Crystal; Symmetry; System; Method; Remark; Aluminum-27 nuclear quadrupole coupling eQV_zz/h [MHz]; Voronoi spin population of the atom [electrons]
sapphire (alumina); -; pair made of a vacancy on the Al sublattice and a C dopant on an Al site (VAl–CAl), charge +1, spin 3/2, about C1 symmetry, nucleus: Al with 6 O at 1.83 to 1.98 Å, 1.87 Å from the atom with the most spin; PBEsol on HSE06 geometries; "a state with opposed spins is lower; the ground state is unsure"; -2.50; -0.004
wurtzite AlN; P63mc; P on N's site, charge +3, spin 1/2, about C1 symmetry, nucleus: Al with 3 N at 1.83 to 1.86 Å and 1 P at 2.49 Å, 2.49 Å from the atom with the most spin; DD-PBE0 on HSE06 geometries; a lower, rearranged state exists; 20.8; 0.054